DFT results

Formula & Space group & Theory & Result \\
\hline
AgCs$_5$O$_2$Te & P4/mmm & GAM & shear modulus (Hill average) 5.94 GPa; Young's modulus (Hill average) 15.79 GPa; elastic constant C11 26.01 GPa; elastic constant C12 7.84 GPa; elastic constant C13 11.78 GPa; elastic constant C33 23.33 GPa \\
Sn$_3$HfO$_8$ & Pmmm & GGA-PBEsol & shear modulus (Hill average) 92.31 GPa; Young's modulus (Hill average) 239.9 GPa; Poisson's ratio (Hill average) 0.300; longitudinal speed of sound in a polycrystal 6.568 km/s; transverse speed of sound in a polycrystal 3.514 km/s \\